Task: estimate the r2SCAN+rVV10 result for the reaction La-O + H2 → La-H + H-O of one molecule with one La-O bond in vitreous La$_2$Si$_2$O$_7$ (at one 2.36 Å bond picked for a low transition state and for a low product, with the attacked La bonded to 7 O, and the leaving O to 3 La at angles of 109° and 110° to the bond, in the product) (remark: a learned potential made the glass; other bonds change too; the attacked bond doesn't fully break).
Answer: La(attacked)–O(leaving) distance 2.59 Å, interatomic distance from the attacked La center to the attacking H of the reacting molecule 2.37 Å, H–H separation between the attacking and transferring atoms of the molecule 2.91 Å and separation between the departing oxygen and the hydrogen being transferred 0.98 Å